Simulation summary

When monoclinic FeCo2 in C2/m, No. 12 is calculated with r2SCAN meta-GGA, the bulk modulus K is 198 GPa.

We ran r2SCAN meta-GGA on monoclinic strontium gallate (SrGa2O4) in P21/c, No. 14 and found that its average Bader volume per Sr atom is 17.6 Å^3, its average Bader volume per Ga atom is 8.9 Å^3 and its average Bader volume per O atom is 15.9 Å^3.